Relaxed structures from a DFT study of Re on W's site at the 1/2⟨111⟩ edge dislocation in W (Im-3m)

They can include metastable forms and reference structures, such as a clean host or a free molecule. Learned potentials proposed many of the starting structures, and made any amorphous part.

The defect in the dipole's cell (ReW608), relaxed in PBEsol with the first 428 atoms held:
609
Lattice="39.8148 0 0 0.4843 31.2347 -2.5757 0 0 7.7272" pbc="T T T"
W 0.711 15.689 -1.291
W 3.355 15.82 -1.294
W 6.01 15.929 -1.294
W 14.012 15.882 -1.284
W 8.679 15.984 -1.291
W 11.351 15.967 -1.287
W 27.293 19.743 -1.307
W 29.903 19.706 -1.28
W 32.508 19.807 -1.268
W 24.691 19.888 -1.308
W 22.074 20.048 -1.298
W 35.114 19.969 -1.275
W 37.748 20.111 -1.284
W 0.592 20.234 -1.29
W 19.429 20.182 -1.291
W 3.272 20.339 -1.292
W 16.762 20.297 -1.286
W 5.967 20.417 -1.292
W 11.377 20.444 -1.288
W 14.076 20.389 -1.286
W 8.672 20.455 -1.29
W 28.317 24.322 -1.302
W 25.301 24.433 -1.316
W 34.634 24.493 -1.264
W 22.467 24.559 -1.307
W 37.432 24.606 -1.277
W 0.388 24.712 -1.285
W 19.688 24.675 -1.297
W 3.152 24.807 -1.289
W 16.925 24.777 -1.291
W 5.909 24.88 -1.291
W 8.663 24.918 -1.29
W 11.415 24.911 -1.289
W 14.168 24.861 -1.289
W 28.538 28.661 -1.29
W 31.413 28.692 -1.287
W 25.661 28.755 -1.287
W 34.294 28.822 -1.287
W 22.781 28.905 -1.29
W 19.92 29.047 -1.291
W 37.164 28.962 -1.287
W 40.011 29.091 -1.287
W 3.028 29.21 -1.289
W 17.08 29.177 -1.29
W 5.849 29.31 -1.29
W 14.257 29.289 -1.29
W 8.653 29.368 -1.291
W 11.45 29.361 -1.29
W 31.744 24.36 -1.244
W 5.374 9.097 -0.057
W 7.901 9.272 -0.063
W 26.541 22.045 -0.076
W 0.574 0.068 -0.001
W 17.627 0.074 -0.002
W 3.426 0.197 -0.001
W 14.772 0.211 -0.003
W 6.273 0.311 -0.003
W 11.928 0.324 0
W 9.102 0.365 -0.002
W 34.573 4.195 0
W 37.372 4.295 -0.003
W 0.37 4.408 -0.006
W 3.21 4.536 -0.01
W 6.105 4.687 -0.01
W 12.079 4.715 -0.001
W 9.093 4.819 0
W 37.193 8.722 -0.002
W 39.901 8.827 -0.008
W 2.76 8.949 -0.023
W 10.375 9.293 0.041
W 37.052 13.234 0.002
W 39.701 13.363 0
W 2.523 13.502 -0.004
W 5.157 13.643 -0.005
W 7.801 13.742 -0.004
W 13.098 13.666 0.002
W 10.452 13.753 0
W 31.679 17.526 0.002
W 34.318 17.644 0.003
W 36.952 17.787 0.001
W 18.472 17.949 0.001
W 39.592 17.923 -0.003
W 2.43 18.047 -0.005
W 5.097 18.148 -0.005
W 15.82 18.071 0.002
W 7.779 18.21 -0.003
W 10.468 18.217 0
W 13.151 18.166 0.002
W 29.042 21.943 -0.008
W 23.981 22.227 -0.038
W 34.084 22.199 0.041
W 36.724 22.337 0.015
W 21.334 22.366 -0.014
W 18.644 22.481 -0.005
W 39.41 22.452 0.003
W 2.308 22.552 -0.002
W 5.031 22.632 -0.004
W 15.933 22.578 -0.001
W 7.758 22.681 -0.003
W 10.486 22.687 -0.001
W 13.212 22.651 0
W 27.516 26.477 0.012
W 30.499 26.459 -0.01
W 24.566 26.638 -0.007
W 33.462 26.607 0.008
W 21.699 26.785 -0.009
W 36.336 26.751 0.008
W 18.875 26.91 -0.005
W 39.164 26.873 0.003
W 2.158 26.983 0
W 16.072 27.02 -0.002
W 4.952 27.076 -0.002
W 7.733 27.134 -0.003
W 10.508 27.145 -0.002
W 13.285 27.104 -0.001
W 33.269 30.965 0
W 36.119 31.087 -0.002
W 38.972 31.217 -0.001
W 12.895 9.13 0.063
W 31.534 22.019 0.076
W 7.845 6.914 1.249
W 33.685 1.962 1.288
W 36.509 2.071 1.286
W 39.346 2.193 1.285
W 2.385 2.325 1.284
W 13.895 2.44 1.286
W 5.261 2.468 1.286
W 8.141 2.579 1.282
W 11.014 2.568 1.288
W 36.365 6.465 1.286
W 39.13 6.564 1.281
W 2.091 6.674 1.271
W 4.908 6.789 1.259
W 11.331 6.902 1.325
W 36.219 10.936 1.29
W 38.894 11.047 1.287
W 1.731 11.175 1.279
W 4.355 11.326 1.27
W 6.958 11.479 1.267
W 9.565 11.543 1.288
W 12.173 11.461 1.306
W 33.473 15.345 1.292
W 36.124 15.464 1.291
W 38.766 15.598 1.287
W 1.592 15.734 1.284
W 14.896 15.844 1.292
W 4.239 15.86 1.281
W 12.24 15.945 1.29
W 6.899 15.955 1.283
W 9.57 15.986 1.287
W 28.16 19.714 1.275
W 30.771 19.728 1.302
W 25.556 19.831 1.266
W 33.374 19.86 1.307
W 22.949 19.998 1.275
W 35.988 20.02 1.298
W 20.313 20.139 1.283
W 38.631 20.154 1.289
W 1.483 20.271 1.284
W 17.653 20.261 1.288
W 4.169 20.369 1.283
W 6.868 20.435 1.285
W 12.278 20.431 1.289
W 14.973 20.361 1.29
W 9.574 20.457 1.287
W 29.625 24.324 1.299
W 26.275 24.381 1.25
W 32.724 24.407 1.321
W 23.402 24.52 1.266
W 35.573 24.531 1.308
W 20.612 24.637 1.277
W 38.357 24.643 1.295
W 1.309 24.746 1.289
W 17.845 24.745 1.283
W 4.072 24.835 1.286
W 15.086 24.836 1.286
W 6.828 24.898 1.285
W 9.58 24.921 1.286
W 12.332 24.899 1.287
W 26.622 28.713 1.289
W 29.496 28.659 1.29
W 32.372 28.73 1.287
W 23.739 28.855 1.287
W 35.253 28.87 1.289
W 20.871 29.001 1.285
W 38.115 29.006 1.289
W 1.141 29.131 1.288
W 18.025 29.135 1.285
W 3.97 29.246 1.286
W 6.786 29.336 1.285
W 12.383 29.343 1.285
W 15.196 29.255 1.286
W 9.586 29.374 1.285
W 3.644 8.994 2.544
W 6.228 9.16 2.504
W 8.746 9.3 2.54
W 27.375 21.99 2.507
W 24.843 22.174 2.525
W 1.525 0.112 2.575
W 4.377 0.238 2.574
W 15.724 0.166 2.573
W 7.218 0.338 2.571
W 12.874 0.291 2.574
W 10.042 0.362 2.574
W 35.505 4.226 2.575
W 38.308 4.331 2.572
W 1.313 4.449 2.568
W 4.167 4.583 2.566
W 7.089 4.737 2.574
W 13.058 4.661 2.581
W 10.076 4.81 2.566
W 38.098 8.755 2.572
W 0.982 8.865 2.564
W 11.222 9.255 2.642
W 35.28 13.158 2.579
W 37.936 13.276 2.577
W 0.766 13.408 2.574
W 3.401 13.55 2.571
W 13.976 13.623 2.578
W 6.037 13.683 2.571
W 11.336 13.732 2.577
W 8.685 13.758 2.573
W 32.56 17.559 2.578
W 35.196 17.692 2.578
W 37.831 17.834 2.575
W 0.66 17.966 2.572
W 16.705 18.033 2.577
W 3.317 18.084 2.57
W 14.043 18.138 2.578
W 5.99 18.174 2.571
W 8.675 18.219 2.573
W 11.364 18.205 2.576
W 29.852 21.943 2.608
W 32.369 22.081 2.645
W 34.953 22.248 2.605
W 22.222 22.323 2.556
W 19.544 22.444 2.569
W 37.614 22.377 2.585
W 0.498 22.487 2.577
W 16.838 22.548 2.574
W 3.215 22.581 2.572
W 14.12 22.63 2.576
W 5.939 22.653 2.572
W 8.667 22.688 2.573
W 11.395 22.68 2.575
W 28.518 26.434 2.583
W 31.505 26.505 2.575
W 25.536 26.583 2.568
W 22.649 26.739 2.566
W 34.427 26.659 2.583
W 37.282 26.793 2.581
W 19.814 26.871 2.57
W 40.102 26.911 2.577
W 3.09 27.016 2.574
W 17.005 26.986 2.572
W 5.88 27.1 2.573
W 8.658 27.144 2.573
W 11.433 27.137 2.574
W 14.212 27.08 2.574
W 31.377 30.904 2.578
W 34.218 31.004 2.575
W 37.07 31.13 2.574
W 3.022 6.712 3.841
W 5.87 6.835 3.829
W 5.223 11.382 3.842
W 7.826 11.514 3.846
W 26.424 19.783 3.842
W 23.821 19.945 3.847
W 27.263 24.342 3.824
W 24.346 24.479 3.839
W 21.538 24.598 3.849
W 34.625 1.996 3.863
W 37.454 2.111 3.861
W 0.48 2.236 3.86
W 3.342 2.372 3.86
W 14.856 2.39 3.862
W 6.223 2.512 3.862
W 11.973 2.532 3.86
W 9.099 2.584 3.859
W 37.286 6.497 3.86
W 0.238 6.599 3.854
W 8.96 6.919 3.85
W 12.319 6.864 3.899
W 37.113 10.971 3.865
W 39.78 11.088 3.86
W 2.609 11.222 3.852
W 13.041 11.413 3.883
W 10.437 11.53 3.874
W 34.358 15.382 3.868
W 37.005 15.508 3.865
W 39.646 15.643 3.862
W 2.473 15.778 3.858
W 15.778 15.802 3.867
W 5.124 15.897 3.857
W 13.127 15.916 3.867
W 7.788 15.974 3.86
W 10.46 15.981 3.864
W 29.031 19.7 3.86
W 31.639 19.763 3.882
W 34.242 19.916 3.879
W 21.195 20.095 3.856
W 36.866 20.067 3.87
W 18.542 20.222 3.863
W 39.518 20.195 3.863
W 2.377 20.306 3.859
W 15.868 20.331 3.865
W 5.068 20.395 3.859
W 7.77 20.447 3.861
W 13.178 20.412 3.865
W 10.476 20.453 3.863
W 30.748 24.329 3.899
W 33.686 24.453 3.89
W 36.505 24.568 3.879
W 18.767 24.71 3.857
W 39.28 24.678 3.868
W 2.231 24.778 3.863
W 16.005 24.808 3.861
W 4.99 24.859 3.861
W 7.746 24.911 3.861
W 10.498 24.919 3.862
W 13.25 24.882 3.862
W 27.58 28.676 3.862
W 30.454 28.664 3.868
W 24.7 28.804 3.863
W 33.333 28.774 3.864
W 36.209 28.917 3.865
W 21.824 28.954 3.861
W 39.063 29.049 3.864
W 18.971 29.092 3.86
W 2.086 29.171 3.863
W 16.137 29.217 3.861
W 4.91 29.28 3.861
W 13.319 29.319 3.861
W 7.72 29.356 3.861
W 10.518 29.371 3.861
W 16.676 0.12 5.149
W 5.325 0.277 5.149
W 13.822 0.253 5.149
W 8.161 0.356 5.148
W 36.438 4.259 5.149
W 39.246 4.369 5.146
W 2.259 4.491 5.142
W 5.133 4.634 5.141
W 11.078 4.768 5.137
W 39.001 8.79 5.146
W 1.873 8.905 5.135
W 4.513 9.043 5.108
W 7.064 9.223 5.073
W 1.645 13.455 5.149
W 4.278 13.598 5.146
W 6.918 13.717 5.147
W 38.711 17.879 5.149
W 1.544 18.008 5.147
W 4.206 18.118 5.146
W 6.884 18.195 5.147
W 28.222 21.951 5.107
W 25.703 22.115 5.086
W 23.107 22.277 5.124
W 20.442 22.406 5.141
W 17.742 22.515 5.148
W 4.122 22.608 5.147
W 6.848 22.669 5.148
W 29.501 26.424 5.149
W 23.604 26.691 5.143
W 20.755 26.829 5.144
W 17.939 26.949 5.147
W 6.806 27.119 5.148
W 9.583 27.148 5.149
W 15.141 27.052 5.149
W 39.438 0.025 5.15
W 2.475 0.155 5.151
W 10.984 0.347 5.151
W 14.028 4.606 5.156
W 8.095 4.783 5.159
W 36.287 8.69 5.151
W 12.057 9.2 5.225
W 9.556 9.3 5.156
W 36.167 13.195 5.154
W 38.819 13.319 5.152
W 12.218 13.703 5.154
W 9.568 13.762 5.15
W 33.439 17.599 5.154
W 36.074 17.739 5.153
W 17.589 17.992 5.153
W 14.932 18.106 5.154
W 9.572 18.221 5.15
W 12.259 18.189 5.153
W 30.696 21.97 5.212
W 33.223 22.145 5.207
W 35.836 22.293 5.172
W 38.511 22.415 5.157
W 1.403 22.52 5.151
W 15.027 22.606 5.151
W 9.577 22.69 5.15
W 12.304 22.668 5.151
W 26.515 26.529 5.15
W 32.489 26.555 5.159
W 35.384 26.706 5.16
W 38.225 26.834 5.155
W 1.223 26.947 5.152
W 4.022 27.047 5.15
W 12.358 27.123 5.15
W 32.322 30.931 5.152
W 35.168 31.045 5.15
W 38.021 31.173 5.15
W 35.567 2.032 6.438
W 38.399 2.151 6.436
W 1.431 2.28 6.436
W 4.301 2.42 6.437
W 12.933 2.49 6.436
W 7.182 2.55 6.436
W 10.057 2.582 6.439
W 35.444 6.435 6.438
W 38.208 6.53 6.435
W 1.163 6.636 6.426
W 3.961 6.749 6.413
W 6.849 6.882 6.393
W 35.324 10.903 6.442
W 38.005 11.008 6.439
W 0.849 11.131 6.433
W 3.483 11.273 6.424
W 6.089 11.435 6.417
W 8.694 11.537 6.429
W 35.241 15.422 6.443
W 37.886 15.553 6.44
W 13.293 6.811 6.466
W 10.273 6.922 6.451
W 11.304 11.501 6.455
W 19.299 15.621 -1.288
W 16.66 15.758 -1.285
W 26.237 4.12 -0.001
W 29.011 4.096 0
W 31.788 4.124 0.001
W 23.456 4.194 0.001
W 20.659 4.298 0.004
W 17.842 4.416 0.005
W 14.991 4.553 0.006
W 23.572 8.638 0
W 26.288 8.575 0.007
W 29.017 8.553 0.002
W 31.747 8.574 0.002
W 34.473 8.634 0.002
W 20.859 8.728 -0.001
W 18.156 8.838 0.007
W 15.49 8.967 0.025
W 29.023 13.021 -0.001
W 31.712 13.047 0.002
W 23.666 13.135 -0.003
W 26.337 13.055 -0.005
W 34.39 13.124 0.003
W 21.009 13.249 -0.001
W 18.365 13.383 -0.001
W 15.732 13.527 0.002
W 26.379 17.54 -0.004
W 29.028 17.48 -0.001
W 23.743 17.666 -0.005
W 21.111 17.812 -0.002
W 27.61 30.897 -0.001
W 30.434 30.886 0.001
W 24.773 30.991 0
W 21.92 31.124 0
W 25.276 1.926 1.288
W 28.077 1.872 1.288
W 30.874 1.888 1.288
W 22.458 2.028 1.288
W 19.625 2.153 1.289
W 16.771 2.29 1.288
W 28.095 6.326 1.29
W 30.849 6.333 1.289
W 22.596 6.441 1.291
W 25.343 6.365 1.289
W 33.605 6.383 1.289
W 19.832 6.536 1.293
W 17.059 6.646 1.3
W 14.249 6.765 1.31
W 25.417 10.827 1.287
W 28.117 10.788 1.288
W 30.825 10.796 1.289
W 33.528 10.847 1.291
W 22.732 10.906 1.286
W 20.056 11.02 1.287
W 17.402 11.149 1.292
W 14.776 11.299 1.301
W 25.469 15.326 1.282
W 28.135 15.261 1.285
W 30.807 15.268 1.289
W 22.818 15.441 1.283
W 20.178 15.575 1.286
W 17.54 15.713 1.29
W 18.58 0.028 2.574
W 27.16 4.108 2.575
W 29.936 4.1 2.576
W 32.715 4.143 2.576
W 24.384 4.167 2.575
W 21.593 4.26 2.578
W 18.783 4.374 2.579
W 15.947 4.505 2.582
Re 24.476 8.613 2.574
W 27.195 8.562 2.575
W 29.928 8.555 2.578
W 32.655 8.59 2.578
W 21.764 8.695 2.575
W 35.38 8.661 2.577
W 19.052 8.8 2.579
W 16.377 8.921 2.593
W 13.754 9.07 2.624
W 27.23 13.035 2.572
W 29.92 13.023 2.576
W 24.553 13.101 2.572
W 32.606 13.068 2.578
W 21.892 13.208 2.573
W 19.244 13.338 2.574
W 16.609 13.478 2.577
W 27.26 17.51 2.572
W 29.912 17.484 2.576
W 24.62 17.62 2.571
W 21.989 17.764 2.573
W 19.353 17.905 2.576
W 28.553 30.881 2.576
W 25.72 30.954 2.576
W 22.871 31.078 2.577
W 20.016 31.217 2.575
W 26.211 1.901 3.864
W 29.009 1.871 3.865
W 31.809 1.907 3.864
W 23.399 1.99 3.864
W 20.57 2.11 3.865
W 17.725 2.244 3.864
W 29.012 6.324 3.864
W 31.767 6.345 3.865
W 23.512 6.411 3.862
W 26.258 6.35 3.861
W 34.523 6.407 3.864
W 20.753 6.501 3.865
W 17.985 6.607 3.872
W 15.193 6.724 3.884
W 26.313 10.806 3.859
W 29.02 10.784 3.863
W 31.727 10.808 3.866
W 23.625 10.878 3.858
W 34.426 10.873 3.867
W 20.946 10.981 3.86
W 18.284 11.105 3.866
W 15.649 11.246 3.874
W 26.356 15.297 3.859
W 29.025 15.255 3.862
W 31.697 15.287 3.866
W 23.7 15.399 3.858
W 21.058 15.53 3.861
W 18.419 15.667 3.864
W 28.085 4.101 5.15
W 25.381 8.592 5.148
W 22.667 8.665 5.143
W 28.125 13.023 5.148
W 25.443 13.075 5.147
W 22.776 13.173 5.149
W 20.125 13.294 5.149
W 28.144 17.49 5.149
W 25.499 17.577 5.147
W 22.866 17.716 5.147
W 26.667 30.92 5.15
W 25.309 4.142 5.15
W 30.861 4.109 5.152
W 22.524 4.223 5.153
W 33.643 4.167 5.152
W 19.721 4.334 5.154
W 16.896 4.459 5.158
W 28.104 8.555 5.153
W 30.836 8.562 5.154
W 33.565 8.61 5.154
W 19.954 8.763 5.152
W 17.263 8.878 5.163
W 14.617 9.017 5.187
W 30.816 13.032 5.153
W 33.499 13.094 5.154
W 17.486 13.431 5.151
W 14.855 13.576 5.154
W 30.796 17.499 5.153
W 20.233 17.859 5.151
W 29.493 30.878 5.152
W 23.823 31.034 5.152
W 20.968 31.17 5.152
W 27.144 1.884 6.44
W 29.941 1.876 6.439
W 32.745 1.933 6.439
W 24.338 1.955 6.439
W 21.515 2.069 6.44
W 18.676 2.198 6.441
W 15.815 2.34 6.439
W 27.178 6.334 6.44
W 29.931 6.325 6.441
W 24.428 6.386 6.44
W 32.685 6.363 6.441
W 21.674 6.468 6.44
W 18.909 6.57 6.445
W 27.216 10.796 6.439
W 29.922 10.788 6.44
W 32.627 10.825 6.442
W 21.837 10.945 6.435
W 24.52 10.851 6.436
W 19.169 11.062 6.439
W 16.524 11.195 6.447
W 27.245 15.275 6.436
W 29.916 15.257 6.439
W 32.585 15.313 6.443
W 24.584 15.362 6.434
W 21.938 15.484 6.435
W 16.129 6.685 6.456
W 13.907 11.356 6.457

The defect in the perfect supercell (ReW215), relaxed in PBEsol with the first 40 atoms held:
216
Lattice="21.8559 0 0 10.9279 20.0759 3.8636 0 0 7.7272" pbc="T T T"
W 13.66 0 0
W 14.571 0 2.576
W 14.571 8.923 2.576
W 9.107 13.384 2.576
W 11.839 13.384 2.576
W 14.571 13.384 2.576
W 17.303 13.384 2.576
W 13.66 2.231 3.864
W 13.66 6.692 3.864
W 13.66 11.153 3.864
W 21.856 15.615 3.864
W 24.588 15.615 3.864
W 27.32 15.615 3.864
W 12.749 0 5.152
W 12.749 8.923 5.152
W 10.017 13.384 5.152
W 12.749 13.384 5.152
W 15.481 13.384 5.152
W 18.213 13.384 5.152
W 23.677 17.845 5.152
W 26.409 17.845 5.152
W 11.839 11.153 6.439
W 14.571 11.153 6.439
W 20.035 15.615 6.439
W 22.767 15.615 6.439
W 25.499 15.615 6.439
W 28.231 15.615 6.439
W 13.66 8.923 7.727
W 10.928 13.384 7.727
W 13.66 13.384 7.727
W 16.392 13.384 7.727
W 24.588 17.845 7.727
W 12.749 11.153 9.015
W 15.481 11.153 9.015
W 20.945 15.615 9.015
W 23.677 15.615 9.015
W 26.409 15.615 9.015
W 29.141 15.615 9.015
W 22.767 17.845 10.303
W 25.499 17.845 10.303
W 0.002 0.003 0.002
W 2.732 0.004 0.001
W 8.195 0.002 0
W 10.928 0 0
W 16.393 0 0
W 19.125 0.001 0.001
W 1.823 2.235 1.287
W 4.549 2.237 1.287
W 7.283 2.234 1.288
W 10.017 2.231 1.289
W 12.749 2.231 1.288
W 15.482 2.231 1.288
W 18.215 2.231 1.288
W 20.949 2.233 1.287
W 4.549 6.687 1.288
W 7.283 6.69 1.288
W 10.017 6.692 1.289
W 12.749 6.692 1.288
W 15.482 6.692 1.288
W 18.214 6.692 1.288
W 20.949 6.69 1.287
W 23.679 6.689 1.288
W 0.911 0 2.577
W 3.641 0.004 2.575
W 6.372 0.004 2.575
W 9.105 0.001 2.576
W 11.839 0 2.576
W 17.303 0.001 2.576
W 20.036 0.002 2.576
W 3.641 4.462 2.576
W 6.37 4.462 2.579
W 9.106 4.462 2.577
W 11.838 4.462 2.576
W 14.572 4.462 2.576
W 17.303 4.461 2.576
W 20.037 4.462 2.575
W 22.771 4.461 2.57
W 6.372 8.92 2.575
W 9.105 8.922 2.576
W 11.838 8.923 2.576
W 17.303 8.922 2.576
W 20.035 8.921 2.577
W 22.767 8.923 2.578
W 25.497 8.921 2.576
W 20.035 13.384 2.576
W 22.767 13.384 2.576
W 25.498 13.383 2.576
W 28.23 13.384 2.576
W 2.733 2.235 3.865
W 5.462 2.233 3.865
W 8.195 2.232 3.865
W 10.927 2.231 3.864
W 16.393 2.231 3.864
W 19.126 2.232 3.863
W 21.859 2.233 3.864
W 5.461 6.691 3.866
W 8.194 6.691 3.865
W 10.927 6.692 3.865
W 16.393 6.692 3.864
W 19.126 6.691 3.864
W 21.859 6.69 3.864
W 24.588 6.689 3.865
W 8.195 11.152 3.864
W 10.927 11.153 3.864
W 16.392 11.153 3.864
W 19.125 11.152 3.865
W 21.857 11.152 3.864
W 24.588 11.154 3.864
W 27.32 11.152 3.864
W 10.928 15.616 3.864
W 13.66 15.615 3.864
W 16.392 15.616 3.864
W 19.124 15.615 3.864
W 30.052 15.615 3.864
W 1.823 0.003 5.153
W 4.553 0.001 5.151
W 7.285 0.002 5.152
W 10.017 0.001 5.152
W 15.482 0 5.152
W 18.215 0.001 5.152
W 20.948 0.003 5.154
W 4.55 4.463 5.161
W 7.284 4.462 5.155
W 10.018 4.462 5.152
W 12.749 4.461 5.152
W 15.482 4.461 5.152
W 18.215 4.462 5.151
W 20.951 4.462 5.151
W 23.68 4.462 5.155
W 7.284 8.922 5.152
W 10.017 8.922 5.152
W 15.482 8.922 5.152
W 18.215 8.922 5.152
W 20.948 8.919 5.154
W 23.679 8.92 5.154
W 26.409 8.923 5.152
W 7.285 13.384 5.152
W 20.945 13.384 5.152
W 23.677 13.383 5.152
W 26.41 13.384 5.152
W 10.018 17.846 5.152
W 12.75 17.847 5.152
W 15.481 17.847 5.152
W 18.212 17.847 5.152
W 20.945 17.846 5.152
W 29.142 17.846 5.152
W 3.642 2.235 6.443
W 6.372 2.233 6.442
W 9.106 2.231 6.44
W 11.839 2.231 6.44
W 14.571 2.231 6.44
W 17.303 2.231 6.439
W 20.037 2.233 6.441
W 22.772 2.237 6.442
W 3.642 6.689 6.443
W 6.372 6.69 6.443
W 9.106 6.692 6.44
W 11.839 6.692 6.44
W 14.571 6.692 6.44
W 17.303 6.692 6.439
W 20.037 6.69 6.441
W 22.772 6.687 6.443
W 6.375 11.153 6.44
W 9.106 11.153 6.44
W 17.303 11.153 6.44
W 20.036 11.152 6.44
W 22.767 11.152 6.44
W 25.499 11.152 6.44
W 9.107 15.616 6.439
W 11.838 15.615 6.44
W 14.571 15.616 6.44
W 17.302 15.615 6.439
W 5.463 0.003 7.727
Re 2.733 4.462 7.729
W 5.459 4.463 7.729
W 8.197 4.461 7.73
W 10.927 4.462 7.728
W 13.66 4.461 7.728
W 16.394 4.461 7.728
W 19.124 4.462 7.727
W 21.861 4.461 7.728
W 5.462 8.92 7.728
W 8.195 8.922 7.728
W 10.927 8.922 7.728
W 16.393 8.922 7.728
W 19.125 8.921 7.728
W 21.858 8.92 7.729
W 24.588 8.919 7.729
W 8.196 13.384 7.727
W 19.124 13.384 7.728
W 21.856 13.384 7.728
W 24.588 13.384 7.727
W 27.32 13.384 7.728
W 10.928 17.847 7.728
W 13.66 17.846 7.728
W 16.392 17.847 7.727
W 19.123 17.847 7.727
W 21.855 17.846 7.727
W 27.321 17.846 7.727
W 30.053 17.846 7.728
W 7.285 11.152 9.016
W 10.017 11.153 9.015
W 18.214 11.153 9.015
W 20.946 11.153 9.016
W 23.677 11.153 9.016
W 26.409 11.153 9.015
W 10.018 15.615 9.015
W 12.749 15.616 9.015
W 15.482 15.615 9.015
W 18.213 15.616 9.015
W 11.839 17.847 10.304
W 14.571 17.846 10.303
W 17.302 17.846 10.303
W 20.034 17.846 10.303
W 28.232 17.846 10.303
W 30.964 17.847 10.303
